Computed values

harmonic transition-state theory on rev-vdW-DF2 gives (CH3)3CNH2* dissociation into CH3C(CH3)CH3* and NH2* on the N/Ti-terminated TiN(100) surface (remark: this method missed its lab check on barriers) a log10 of the forward rate constant in s⁻¹ (200 °C) of -3.0, a log10 of the forward rate constant in s⁻¹ (300 °C) of 0.1, a log10 of the forward rate constant in s⁻¹ (400 °C) of 2.3, a log10 of the backward rate constant in s⁻¹ (300 °C, per site at unit coverages) of 2.1 and a log10 of the reaction probability per collision from the gas (300 °C) of -8.3.

HSE06 on r²SCAN geometries predicts that Cu interstitial in a-ZnSnO3 (mean over cells' lowest sites) (remark: not checked against measurements; a learned potential made the glass; charge or spin leaves the guest in some cells; an electronic state is unsure; a charge between them is left out, as it didn't stay on the guest) has a transition level above valence band (+1/-1) of 2.34 eV.

ωB97M-V//PBE0-D3(BJ) predicts that the gas-phase reaction SnMe3(NiPr2) → SnHMe3 + iPrN=CMe2 (remark: not checked against measurements) has a reaction enthalpy at 298 K of 64.4 kJ/mol, a Gibbs energy of reaction at 298 K and 1 bar of 9 kJ/mol, a Gibbs energy of reaction at 500 K and 1 bar of -30 kJ/mol and a Gibbs energy of reaction at 700 K and 1 bar of -68 kJ/mol.

scalar-relativistic ωB97M-V predicts that an isolated neutral Ta–Tl atom pair (lowest electronic state found, spin-unrestricted) (remark: unlike r2SCAN's) has a net number of unpaired spins (1.8 Å apart) of 2, a net number of unpaired spins (2 Å apart) of 0.00, a net number of unpaired spins (2.2 Å apart) of 4 and a net number of unpaired spins (2.4 Å apart) of 4.

ωB97M-V//r²SCAN+rVV10 predicts that the reaction NH3(g) → NH2* + H* (dissociative adsorption; NH2 goes to the Ga atom and H to the N atom) at two bonded surface atoms (bare Ga and bare N) on clean GaN(10-10) with one Sc atom substituted at the nearest same-type surface site not bonded to the reaction site (1.32 nm² cell) (remark: r2SCAN+rVV10 missed its lab check on barriers; the adsorbed state is at another site) has an activation barrier (from the adsorbed state) of 1.01 eV.

HSE06 ΔSCF on r²SCAN geometries predicts that the O atom (of those within 4 Å) whose 1s level changes most at an O vacancy (charge +2) in amorphous In-Ga oxide (In:Ga = 1:1) (remark: not checked against measurements; a learned potential made the glass; without the cell's charged background, about 0.2 eV higher per unit of positive charge; some sites include a lasting rearrangement of the glass) has a core-level O 1s binding-energy shift (relative to its element's mean in the defect-free film, mean over 16 sites) of 0.31 eV, a core-level O 1s binding-energy shift (relative to its element's mean in the defect-free film, lowest of 16 sites) of -0.86 eV, a core-level O 1s binding-energy shift (relative to its element's mean in the defect-free film, highest of 16 sites) of 1.11 eV, a core-level O 1s binding-energy shift (relative to its element's mean in the defect-free film, mean over the 4 sites where it's bonded to 2 In and 1 Ga) of 0.28 eV and a core-level O 1s binding-energy shift (relative to its element's mean in the defect-free film, mean over the 6 sites where it's bonded to 1 In and 2 Ga) of 0.17 eV.

scalar-relativistic r²SCAN gives an isolated neutral Ne–Pd atom pair (lowest electronic state found) an energy of the next electron configuration found above the lowest (2.4 Å apart) of 0.80 eV and an energy of the next electron configuration found above the lowest (2.6 Å apart) of 0.78 eV.

B3LYP-D4/C-PCM with no outer waters predicts that [Au(OH)(H2O)3]²⁺ in aqueous solution (square planar, singlet) has a O-H bond length of the most positive H of 0.981 Å, a zero-point energy of 239.1 kJ/mol and a coordination number of Au of 4.

scalar-relativistic r²SCAN predicts that an isolated neutral Co–Cu atom pair (lowest electronic state found, classical scattering by the repulsive part of the potential, Co striking Cu at rest, by laboratory energy) (remark: not checked against measurements) has a nuclear stopping cross section (at 193 eV) of 317 eV Å², a nuclear stopping cross section (at 578 eV) of 593 eV Å², a nuclear stopping cross section (at 1927 eV) of 1040 eV Å² and a nuclear stopping cross section (at 5782 eV) of 1650 eV Å².

a collision-limit estimate on CCSD(T)//PBE0-D3(BJ) predicts that the gas-phase reaction Sr(mmp)2 → Sr(mmp) + mmp (mmp: 1-methoxy-2-methyl-2-propoxo) (remark: not checked against measurements) has a log10 of an upper bound on the high-pressure rate constant in s⁻¹ (200 °C) of -29.2, a log10 of an upper bound on the high-pressure rate constant in s⁻¹ (300 °C) of -20.5 and a log10 of an upper bound on the high-pressure rate constant in s⁻¹ (400 °C) of -14.4.

CCSD(T)//ωB97X-D3(BJ) predicts that dissociative ionization of gaseous TiF2(OH) to TiF2⁺ + OH + 2e⁻ by electron impact (remark: not checked against measurements) has a thermochemical threshold energy at 0 K of 13.23 eV.

r2SCAN predicts that the V_Si-F_i associate in zinc blende SiGe (an ordered alloy, net spin 1 μB at charge 0 and 2 μB at charge -1) (remark: the same atoms are lower as another defect; the spin is unsure; this method missed its lab check) has a transition level above valence band (0/-1) of 0.41 eV and a transition level below conduction band (0/-1) of 0.36 eV.

PBE0-D3(BJ)/SMD//B3LYP-D4 gives the aqueous reaction H2O + Si(OH)3(OSiF2(OSi(OH)3)) → Si(OH)4 + Si(OH)3(OSiF2(OH)) (undissociated molecules at 1 mol/L in pure water, no explicit solvent) (remark: checked against only a few measurements) a Gibbs energy of reaction at 25 °C of 7.0 kJ/mol.

RPBE gives interstitial B at the Σ9 (114)[1-10] symmetric tilt grain boundary in bcc Mo (one B atom per 0.21 nm² of boundary, pulled along its normal at 0 K with the lateral lattice held, 36-site bicrystal 4.5 Å across at its narrowest with boundaries 14 Å apart) (remark: not checked against measurements) a change in the ideal tensile strength from the clean boundary's of 46.6 %.

a collision-limit estimate on CCSD(T)//PBE0-D3(BJ) gives the gas-phase reaction CoCp(CO)(NH3) → CoCp(NH3) + CO (remark: not checked against measurements; a ground state's spin is unsure; the program warned about an electronic state) a log10 of an upper bound on the high-pressure rate constant in s⁻¹ (200 °C) of 3.9, a log10 of an upper bound on the high-pressure rate constant in s⁻¹ (300 °C) of 6.2 and a log10 of an upper bound on the high-pressure rate constant in s⁻¹ (400 °C) of 7.8.

transition-state theory on rev-vdW-DF2//r²SCAN+rVV10 predicts that the reaction Si-H* + MoCl5 → Si-MoCl4* + HCl at a full inhibitor layer of butylphosphonic acid (bound by BuPO3H2 + H* → PC4H10O3* + H2; 5.1 per nm²), less one molecule per cell, on Si(100)-(2×1), with one H on each dimer atom (1.18 nm² cell, gas at 10 Pa) (remark: not checked against measurements; a higher saddle may lie on the way; an unconfirmed saddle; with estimated vibrations) has a log10 of the rate constant of the reaction from the adsorbed state in s⁻¹ (400 °C) of -9.4.

transition-state theory on r²SCAN+rVV10 (no better than guessing on published processes) predicts that the initial uptake of tetraisopropoxohafnium after the inhibitor (dimethylamino)trimethylsilane (100 Pa; a layer with a one-molecule gap in each cell wherever it stays) on clean copper (111) versus OH-terminated amorphous SiO2 (4.1 OH/nm²) (precursor at 10 Pa) (remark: this method missed its lab check on sticking probabilities; first steps on ideal surfaces, not a film's selectivity; one patch of a glass that a learned potential made; the slab has a lower form; this approach missed its lab check on selectivity; uptake on Cu(111) may be too high; uptake on SiO2 is rough) has a log10 of the uptake rate on Cu(111) over that on SiO2 (150 °C) of 0.5 and a log10 of the uptake rate on Cu(111) over that on SiO2 (250 °C) of 2.0.

PBE0-D3(BJ)/SMD//B3LYP-D4 gives Al-N cleavage by OH⁻(aq) in a model of AlN in alkali (cluster: [Al(OH)3-NH2]⁻) (3 further explicit waters, etchant at 1 mol/L, hydrolysis) (remark: this method missed its lab check; continuum solvation is poor at so high a charge; the metal has fewer neighbors than in many solids, so may react far more easily than its film; the metal may hold too few waters; ωB97M-V's barriers on metals are below measured ones) a Gibbs energy barrier at 25 °C (largest rise from the reactants or any minimum reached first) of 7.7 kJ/mol and a log10 of the Eyring rate per bond in s⁻¹ (25 °C, 1 mol/L of etchant) of 11.4.

PBE0-D3(BJ)//ωB97X-D3(BJ) gives gaseous MoO(OH)2 (name: dihydroxooxomolybdenum) (remark: not checked against measurements; a ground state's spin is unsure) a vertical ionization energy of 8.59 eV, an adiabatic ionization energy of 7.95 eV, a vertical electron affinity of 0.88 eV and an adiabatic electron affinity of 1.14 eV.

r2SCAN gives an O atom (bonded to 2 In and 2 Zn; 3.68 Å from the defect) at an O vacancy holding two H (charge 0; as two H on metals; the missing O was bonded to 2 In and 1 Ga; nearest metals Ga at 1.9 Å, In at 2.0 Å, In at 2.5 Å, Zn at 3.1 Å and Ga at 3.4 Å) in a-InGaZnO4 model prepared by cooling at 3 K/ps (remark: such values missed their lab check; a learned potential made the glass) a quadrupole coupling C_Q of ¹⁷O of -1.56 MHz and a field-gradient asymmetry η of 0.20.

DD-r²SCAN gives the As_Si defect in beta-silicon nitride (net spin 1 μB at charge -4 and 0 μB at charge -5) (remark: it has rearranged away from the named sites; one charge is never the lowest (negative U); an unsure charge correction; such values missed their lab check) a vertical photoionization energy (electron release from charge -5) of 1.79 eV and a vertical emission energy if radiative (hole capture at charge -5) of 5.16 eV.

harmonic transition-state theory on RPBE//rev-vdW-DF2 gives the reaction O2* → 2 O* on Ir(111) precovered with 1.9 acac per nm² (1.61 nm² cell, acac: acetylacetonate) (remark: the barrier may be too high, as the path starts above the reactants' lowest state) a log10 of the backward rate constant in s⁻¹ (300 °C, per site at unit coverages) of -7.8.

r²SCAN-D4//ωB97X-D3(BJ) gives the Ir(CO) + F⁻ channel of DEA to gaseous IrF(CO) (remark: not checked against measurements) a thermochemical threshold energy at 0 K of 1.05 eV.

r2SCAN predicts that F_O in amorphous In-Ga-Zn-O (In:Ga:Zn = 1:3:6) (charge -1, as a fluoride ion, with two electrons trapped near it, with F bonded to Ga at 1.88 Å, Zn at 2.14 Å, Zn at 2.15 Å) (remark: a learned potential made the glass; in a larger cell the conduction band may take its electrons) has a highest harmonic wavenumber of the defect's atoms, with the host held of 498 cm-1 and a Bader charge of that F of -0.80 e.

RPBE//rev-vdW-DF2 gives an adsorbate layer of SiF on Si-terminated C54-type TiSi2(111) (1.36 nm² cell) (remark: not checked against measurements) a mean formation energy per adsorbate (0.7 per nm², against HF(g), SiH4(g) and H2(g)) of -0.70 eV and a mean formation energy per adsorbate (8.8 per nm², against HF(g), SiH4(g) and H2(g)) of -1.00 eV.

transition-state theory on optB88-vdW//r²SCAN+rVV10 predicts that the reaction MoCp2H2 → C10H11Mo* + H* (by C-H scission; MoCp2H2 = bis(cyclopentadienyl)dihydridomolybdenum) at a full inhibitor layer of (dimethylamino)trimethylsilane (bound by SiMe3(NMe2) → SiC5H14N* + ½ H2; 2.0 per nm²) on W (110), bare (1.48 nm² cell, gas at 10 Pa) (remark: not checked against measurements; from a constrained structure, not a true saddle; other bonds change too; the inhibitors move aside, over an unknown barrier; the top may be a constrained point on the way into the layer; with estimated vibrations) has a log10 of the rate constant of the reaction from the adsorbed state in s⁻¹ (250 °C) of -10.2.

HSE06 gives interstitial H near the interface of Si4O5N2 on Si(001) (0.9 Å into the Si from interface 2, bonded to 1 N at charge +1, bonded to 1 Si at charge -1) (remark: one site in one model; its depth differs with its charge; this method missed its lab check) a transition level above valence band of Si (+1/-1) of 1.00 eV, a transition level below conduction band of Si (+1/-1) of 0.12 eV, a transition level above valence band of amorphous Si4O5N2 (+1/-1) of 3.21 eV and a transition level below conduction band of amorphous Si4O5N2 (+1/-1) of 2.79 eV.

PBEsol (partly with r²SCAN force constants) + T-matrix and Boltzmann transport predicts that the Gd_Ga defect in gallium(III) nitride (GaN) (neutral, 1e20 defects/cm³, averaged over directions) (remark: the same calculation in r2SCAN missed its lab check; from a small supercell, whose images affect the defect strongly) has a lattice thermal conductivity at 300 K (with only the defect's mass change) of 124 W/(m K) and a lattice thermal conductivity at 300 K (with only the defect's force-constant change) of 123 W/(m K).

HSE06-D3(BJ)//r²SCAN+rVV10 gives the etch step *HfF4 + HCl(g) → *HfF4-Cl + H (on 1 O) (HCl splitting its H-Cl bond) on fluorinated monoclinic HfO2(-111), with 18.3 F per nm² (at a site where one Hf atom starts bonded to O at 1.96, O at 1.98, O at 2.22, F at 2.01, F at 2.05, F at 2.14, F at 2.34 Å, 1.31 nm² cell) (remark: not checked against measurements; the surface is metastable, as it has a lower form) an adsorption energy before reaction (negative if bound) of -0.42 eV and a reaction energy (from the separated reactants to the product) of 0.66 eV.

r²SCAN on HSE06 geometries gives the N_O defect in HZO (HfZrO4) in No. 7 (polar orthorhombic phase, Hf and Zr in alternate (001) planes, charge 0, spin 1/2, on the O site with 2 Hf and 1 Zr at a mean 2.11 Å, about C1 symmetry, nucleus: Hf with 1 N at 2.10 Å and 6 O at 2.11 to 2.24 Å, 2.1 Å from the atom with the most spin) (remark: this charge is never the stable one; the isotropic part lacks core polarization) an isotropic ¹⁷⁷Hf hyperfine coupling a of -29.6 MHz and an axial ¹⁷⁷Hf hyperfine coupling b (A∥ = a + 2b) of 0.61 MHz.

RPBE//rev-vdW-DF2 gives the reaction IrH(PF3)4* → Ir(PF3)4* + H* on Al/Ir-terminated IrAl(110) (remark: no saddle, as the path falls straight to the products; further bonds break past the saddle) an energy of the proposed path's top relative to the gas-phase reactant of 1.14 eV.

rev-vdW-DF2 predicts that AlEt3 adsorbed on Ru(0001), with a quarter layer of O in hcp hollows (2×2) (coverage 0.99 per nm², intact) (remark: not checked against measurements; counts from the monomer, though the vapour can be largely dimers) has an adsorption energy (negative if bound) of -2.15 eV.